Q: What does transition-state theory on r2SCAN+rVV10 give for the reaction O-H* + SiMe3(NC4H8) → O-SiMe2(NC4H8)* + CH4 (first ligand exchange) on a-SiO2 with 4.1 OH/nm² (1.45 nm² supercell) (remark: this method missed its lab check on barriers; a barrierless path may exist; one patch of a glass that a learned potential made; the reference surface relaxed to a lower form)?
A: The log10 k (s⁻¹) for barrier crossing from the adsorbed state, 100 °C is -7.7, the log10 k (s⁻¹) for barrier crossing from the adsorbed state, 200 °C is -3.5, the log10 k (s⁻¹) for barrier crossing from the adsorbed state, 300 °C is -0.7 and the log10 k (s⁻¹) for barrier crossing from the adsorbed state, 400 °C is 1.3.

Q: What does LAK on r2SCAN geometries give for an In atom (bonded to 6 O; 3.62 Å from the defect) at an O vacancy holding one H (charge +1; as H on metal; the missing O was bonded to 1 In, 1 Ga and 2 Zn; nearest metals Zn at 1.7 Å, Zn at 1.9 Å, Ga at 2.2 Å, In at 2.5 Å and Zn at 3.1 Å) in reduced-density amorphous InGaZnO4 (ρ = 4.75 g cm⁻³) (remark: such values missed their lab check, which had only other elements; a learned potential made the glass; the sign means little, as η is near 1)?
A: The ¹¹⁵In quadrupolar coupling constant C_Q is -174 MHz.